Computed values

[DFT-HSE06] InAlPAs [No. 6], neutral P vacancy defect (Vac(P)) (site 1 of 3), 24-atom cell: computed largest spacing between adjacent energy levels near the Fermi level = 0.382 eV, computed energy separation between the highest filled and lowest empty states = 0.000 eV
[DFT-PBEsol] Ta3Nb3AsP5 [No. 8]: V/N = 15.8 Å3/atom
[DFT-PBEsol] ZrTiO4(100) slab [No. 31], 3.9 Å film: surface formation energy = 0.44 J/m^2
[DFT-PBEsol] Au [Fm-3m], (111) surface, 21.2 Å film: DOS near EF (about ±0.2 eV) = 0.301 states/eV per atom
[DFT-PBEsol] GaAl3SbAs3 [No. 6]: computed bandgap = 0.23 eV
[DFT-PBEsol] 9R Li [R-3m]: DOS near EF (about ±0.4 eV) = 0.472 states/eV per atom
[DFT-HSE06] marcasite RuP2: computed largest spacing between adjacent energy levels near the Fermi level = 1.181 eV, computed energy separation between the highest filled and lowest empty states = 1.181 eV; vs experiment: optical gap 0.8 eV (300 K, direct)
[vdW-DF-C09] TaMoS2Se2 [No. 156] (remark: doubtful): DOS near EF (about ±0.4 eV) = 0.356 states/eV per atom
[DFT-PBEsol] TiPdSi2 [No. 26], neutral Si vacancy defect (Vac(Si)) (next to 3 Pd, 2 Si and 4 Ti), 32-atom cell: average nearest-neighbor outward relaxation at the defect site = -0.054 angstrom, maximum host-atom displacement = 0.358 angstrom
[DFT-PBEsol] Hf5ZrN6 [No. 12], neutral Zr-on-Hf antisite (Zr(Hf)) (site 1 of 3), 36-atom cell: average nearest-neighbor outward relaxation at the defect site = 0.037 angstrom, maximum host-atom displacement = 0.040 angstrom
[WC] PtPdGeSi [No. 31]: DOS near EF (about ±0.4 eV) = 0.265 states/eV per atom
[DFT-r2SCAN] YTaO4 [No. 4]: computed bandgap = 3.62 eV; vs experiment: YTaO4 (phase not stated): optical gap 5.0 eV (luminescence excitation spectrum)